Calculations on a near-interface V_O–N defect in the o-HfO₂(100)/a-SiO₂ stack (0.3 Å into the orthorhombic HfO2 from interface 1) with HISS (remark: one site in one model; a metastable level in HSE06; includes a wider rearrangement of the stack; the same calculation in HSE06 missed its lab check) yield a transition level above valence band of orthorhombic HfO2 (+2/+1) of 2.76 eV and a transition level above valence band of orthorhombic HfO2 (+1/0) of 2.58 eV.

With HISS, we obtain for an O vacancy near the interface of orthorhombic HfO₂(100) on amorphous Al₂O₃ (2.8 Å into the orthorhombic HfO2 from interface 2, at a site bonded to 4 Hf) (remark: one site in one model; a metastable level in HSE06; a nearby site is lower; a lower state of another sort isn't counted; the same calculation in HSE06 missed its lab check) a transition level above valence band of orthorhombic HfO2 (+2/+1) of 4.43 eV.